| compound | symmetry | system | measured | method | remark | calculated energy gap [eV] |
|---|---|---|---|---|---|---|
| Hf2TiS5Se | Cm | sheet, 2 layers | - | HISS | - | 1.6 |
| CsAcSSe | R3m | (11-20) face, 6.7 Å thick layer | - | sX-LDA | - | 2.2 |
| TiNb2Zn6 | P6/mmm | (10-10) face, 12.6 Å thick layer | - | WC | - | 0.0 |
| HfNb6Mo2 | - | (001) film, about 9 Å thick (on the ordered crystal's own axes), with V for the outermost Nb | - | HSE | - | 0.0 |
| CoAu2AgIn | P3m1 | - | - | HISS | - | 0.0 |
| MgHf2Ir3 | P4/mmm | (101) surface, 15.0 Å film | - | HSE | - | 0.0 |
| TiVCoAl | - | slab cut parallel to the (110) plane, ~8 Å thick, outermost Al replaced by Mg | - | r²SCAN | doubtful | 0.0 |
| U2Pt2In | P4/mbm | - | band gap 0 eV (U3Si2 type, a metal, no gap) | HSE | not the ground state | 0.0 |
| ScIrCoGa | F-43m | (110) face, 10.7 Å thick layer | - | GGA-PBEsol | - | 0.0 |
| InAl2BP4 | Amm2 | - | - | r2SCAN0 | - | 2.1 |
| Pb2HgSnTe2Se2 | P2/m | - | - | HSE | doubtful: the cells may differ in a second way, such as a distortion that only some of them made, so their differences needn't come from the stated change | 0.0 |
| In5AlAs3Sb3 | Amm2 | (010) face, 8.6 Å thick layer | - | HSE | - | 0.0 |
| CaMgP | I4/mmm | (100) surface, 6.1 Å film | - | LDA | - | 0.0 |
| Rb2NaMnF6 | - | slab cut parallel to the (100) plane, ~12 Å thick, outermost F replaced by Br | - | HSE | - | 0.0 |
| LaYSn2Sb2O12 | P31m | - | - | WC | - | 2.0 |
| PoHgSe2 | C2/m | freestanding sheet, 4-layer slab | - | HSEsol | - | 1.0 |